First-principles data

Calculations on the band of the O-H stretch of OH bonded to Si (the lower in wavenumber of 2 such; one mode per cell) at the reacting site after the step O-SiMe3* + Si2Cl6 → O-Si(SiCl3)Cl2* + SiMe3Cl (earlier: SiMe3(NMe2) binds at O-H and loses NMe2 as HNMe2; SiCl3 = trichlorosilyl) on hydroxylated α-cristobalite SiO₂(101) (single silanols, 4.9 OH/nm²) (1.6 nm² cell) with DFT-PBEsol (remark: not checked against measurements; the product may have lower forms) yield a surface-normal component of the infrared intensity per cell of 6.7 km/mol.
With DFT (LDA), we obtain for a bilayer of HfSSe (S-Hf-Se from the bottom) on HfSSe (Se-Hf-S from the bottom) in AcB AcB stacking (sites lettered from the bottom, anions in capitals) (remark: not checked against measurements) an energy relative to the AcB CbA stacking of -34.68 meV per unit cell, an interlayer gap Δz between the interfacial atomic planes of 2.813 Å, an interlayer shear mode frequency in the rigid-layer approximation of 16.0 cm-1 and a rigid-layer compressional mode frequency of 32.5 cm-1.